Computed values

At the r2SCAN+rVV10//rev-vdW-DF2 level, the loss of one H atom from adsorbed Ti(CH₃)(NH₂)Cl₃ to the N/Ti-terminated TiN(100) surface, leaving Ti(CH₃)(NH)Cl₃* and H* (remark: the same calculation in rev-vdW-DF2 missed its lab check) shows a reaction barrier measured from the adsorbed reactant of 1.38 eV.
At the rev-vdW-DF2 level, the reaction NiCp2* → Ni(cyclo[CCHCHCHCH])(Cp)* + H* on Ni/Si-terminated NiSi(111) precovered with 1.3 (Cp) per nm² (cell cross-section 1.54 nm^2) (remark: this method missed its lab check on clean surfaces' barriers) shows a reaction barrier measured from the adsorbed reactant of 0.84 eV and a TS energy shift, covered minus clean surface, gas-referenced of 0.24 eV.
According to optB88-vdW//rev-vdW-DF2, the reaction Al(Me-amd)* → Al* + Me-amd* on Ni(111) (Me-amd: N,N'-dimethylacetamidinate) (remark: the same calculation in rev-vdW-DF2 missed its lab check; DFT didn't follow the whole path) has a reaction barrier measured from the adsorbed reactant of 1.01 eV.
At the optB88-vdW//rev-vdW-DF2 level, CH₃C(C)CH(ads) → CH₃CC(ads) + CH(ads) on RuAl(100) with Al termination (remark: the same calculation in rev-vdW-DF2 missed its lab check) shows a reaction barrier measured from the adsorbed reactant of 1.86 eV.
At the r2SCAN+rVV10//rev-vdW-DF2 level, CH₂CCH* dissociation into CH₂C* and CH* on Ru(0001) (remark: the same calculation in rev-vdW-DF2 missed its lab check) shows a reaction barrier measured from the adsorbed reactant of 0.80 eV.
At the rev-vdW-DF2 level, the reaction CH3C(CH)N* → CH3C(C)N* + H* on Mo(321) (remark: this method missed its lab check) shows a reaction barrier measured from the adsorbed reactant of 0.76 eV.
According to optB88-vdW//rev-vdW-DF2, the surface reaction CH₃C(C)NCCH_ads → CH₃C(C)NC_ads + CH_ads at the Co/Si-terminated (100) surface of CoSi (remark: the same calculation in rev-vdW-DF2 missed its lab check) has a reaction barrier measured from the adsorbed reactant of 1.30 eV.
According to RPBE//rev-vdW-DF2, the dissociation of Al(CH₃CH(CH₂)CH₃)(Me-amd)* into Al(Me-amd)* and CH₃CH(CH₂)CH₃* on Al/Sc-terminated Al₃Sc(111) (Me-amd: N,N'-dimethylacetamidinate) has a reaction barrier measured from the adsorbed reactant of 0.91 eV.
According to r2SCAN+rVV10//rev-vdW-DF2, the bond scission of adsorbed CHOH that gives HCO* and H* on cobalt (0001) (remark: the same calculation in rev-vdW-DF2 missed its lab check) has a reaction barrier measured from the adsorbed reactant of 0.68 eV.
At the RPBE//rev-vdW-DF2 level, the reaction Al(C2H5)3* → Al(C2H5)2* + C2H5* on Al/Ni-terminated NiAl(110) precovered with 3.2 C2H5 per nm² (0.94 nm² cell) (remark: the saddle has no imaginary mode on a rigid slab; the reactant is unbound in this method, so this means little) shows a reaction barrier measured from the adsorbed reactant of 0.17 eV.
At the optB88-vdW//rev-vdW-DF2 level, the reaction cyclo[CCHCHCHCH]* → CHCHCHCHC* on Si-terminated TiSi(210) (axes b < c < a) (remark: the same calculation in rev-vdW-DF2 missed its lab check; a much lower path may exist) shows a reaction barrier measured from the adsorbed reactant of 1.73 eV.
At the rev-vdW-DF2 level, dissociation of adsorbed MoOBr₂ into MoOBr* and Br* on Si-terminated Mo₃Si(110) (remark: this method missed its lab check) shows a reaction barrier measured from the adsorbed reactant of 0.21 eV.
According to rev-vdW-DF2, Rh(211): cyclo[CCH₂CH₂CH(O)CHCH₂CH₂CH]* → cyclo[CCH(O)CH₂CH₂CCHCH₂CH₂]* + H* (remark: this method missed its lab check) has a reaction barrier measured from the adsorbed reactant of 0.28 eV.
At the r2SCAN+rVV10//rev-vdW-DF2 level, the reaction C2* → 2 C* on Ir(111) (remark: the same calculation in rev-vdW-DF2 missed its lab check) shows a reaction barrier measured from the adsorbed reactant of 0.96 eV.
According to optB88-vdW//rev-vdW-DF2, surface decomposition of SiICH₃* to SiCH₃* + I* on the Si termination of TiSi₂(111) in the C54 phase (remark: the same calculation in rev-vdW-DF2 missed its lab check) has a reaction barrier measured from the adsorbed reactant of 0.31 eV.
According to r2SCAN+rVV10//rev-vdW-DF2, the splitting of a C6 chain into 2 CCC units (all species adsorbed) on the silicon-terminated (101̄2) face of NbSi₂ (chain-C6: a chain of bare carbon atoms) (remark: the same calculation in rev-vdW-DF2 missed its lab check; the surface itself rearranges) has a reaction barrier measured from the adsorbed reactant of 1.61 eV.
According to r2SCAN+rVV10//rev-vdW-DF2, the reaction CH3CHNCH3* → CH3CNCH3* + H* on Cu(111) (remark: the same calculation in rev-vdW-DF2 missed its lab check) has a reaction barrier measured from the adsorbed reactant of 0.91 eV and a saddle-point energy with respect to the gaseous reactant of -0.05 eV.
At the r2SCAN+rVV10//rev-vdW-DF2 level, the reaction H2* → 2 H* on Si-terminated tetragonal WSi2(112) (remark: the same calculation in rev-vdW-DF2 missed its lab check) shows a reaction barrier measured from the adsorbed reactant of 0.60 eV and a saddle-point energy with respect to the gaseous reactant of 0.55 eV.
At the r2SCAN+rVV10//rev-vdW-DF2 level, the reaction Rh(C2H4)2(Cp)* → Rh(C2H4)(Cp)* + C2H4* on Al/Rh-terminated RhAl(110) (remark: the same calculation in rev-vdW-DF2 missed its lab check; only an estimate, as no saddle converged) shows a reaction barrier measured from the adsorbed reactant of 1.58 eV and a saddle-point energy with respect to the gaseous reactant of 0.63 eV.
According to rev-vdW-DF2, the loss of one Cl atom from adsorbed IrCl₂ to the Al/Ir-terminated IrAl(110) surface, leaving IrCl* and Cl* (remark: this method missed its lab check; only an estimate, as no saddle converged) has a reaction barrier measured from the adsorbed reactant of 0.35 eV.
According to RPBE//rev-vdW-DF2, dissociation of adsorbed C₂H₆ into C₂H₅* and H* on Si-terminated CoSi₂(111) (remark: the reactant is unbound in this method, so this means little) has a reaction barrier measured from the adsorbed reactant of 1.49 eV.
At the optB88-vdW//rev-vdW-DF2 level, surface dissociation of adsorbed P2 to 2 adsorbed P atoms on the silicon-terminated (101̄2) facet of TaSi₂ (remark: the same calculation in rev-vdW-DF2 missed its lab check; the surface itself rearranges) shows a reaction barrier measured from the adsorbed reactant of 0.59 eV.
At the optB88-vdW//rev-vdW-DF2 level, the reaction MoH2Cp2* → MoHCp2* + H* on Si-terminated tetragonal MoSi2(112) (remark: the same calculation in rev-vdW-DF2 missed its lab check) shows a reaction barrier measured from the adsorbed reactant of 0.42 eV and a saddle-point energy with respect to the gaseous reactant of -0.99 eV.
At the RPBE//rev-vdW-DF2 level, CH₃CHCH₂* -> CH₃CCH₂* + H* on γ-TiAl(110) with Al termination shows a reaction barrier measured from the adsorbed reactant of 1.09 eV and a saddle-point energy with respect to the gaseous reactant of 1.17 eV.